orthorhombic HfO2 (hafnium oxide) (Pca21), substitutional Ta impurity at the Hf site, charge 0, spin 1/2, about C1 symmetry, nucleus: O with 2 Hf at 2.04 to 2.15 Å and 1 Ta at 2.10 Å, 2.1 Å from the atom with the most spin | r²SCAN on HSE06 geometries (remark: the electron may be partly the host's own; in a test radical the isotropic part was over 25% off the all-electron value) | isotropic ¹⁷O hyperfine constant A_iso 0.43 MHz | uniaxial hyperfine constant b of the oxygen-17 nucleus (A∥ = a + 2b) -1.87 MHz